First-principles data

According to r2SCAN meta-GGA, NbMoRh2Al4 in P-4m2 has a crystal density of 6.972 g cm⁻³, a ⟨d_NN⟩ of 2.671 Å, a unit-cell edge length a of 3.770 Å, a cell length c of 8.423 Å and an average distance from the Rh site to its 12 nearest neighbors of 2.778 Å. At the HLE16 level, PbAuAs in No. 160 shows a hole effective mass (harmonic mean over directions) of 0.223 mₑ. According to r2SCAN meta-GGA, CrTa₄ in No. 87 (remark: without LO-TO splitting) has a highest Γ-point phonon frequency of 226 cm^-1. At the r2SCAN meta-GGA level, Ga₂Ag₃Ca in No. 65 shows an atomic volume of 19.5 Å³ per atom.